DFT results

cubic BaTiO3 (Pm-3m), -3.6% uniaxial strain along [111]
functional: GGA-PBEsol
length of lattice vector a: 3.945 angstrom
ρ_calc: 6.314 g/cc
mean nearest-neighbour (NN) spacing: 2.128 angstrom
shortest Ti–neighbor distance in the first coordination shell: 1.973 angstrom
d_max from Ti to its first coordination shell: 1.973 angstrom
mean strain normal to the load axis: 0.835 %
measured: unstrained BaTiO3 (E2_1 (perovskite type), Pm-3m): a = 3.98 Å (listed as cubic, diffraction); unstrained BaTiO3 (cubic, Pm-3m): density = 6.02 g/cm³

LaAg2 (P6/mmm, hexagonal)
functional: GGA-PBEsol
length of lattice vector a: 4.776 angstrom
unit cell dimension c: 3.555 angstrom
ρ_calc: 8.387 g/cc
mean nearest-neighbour (NN) spacing: 2.932 angstrom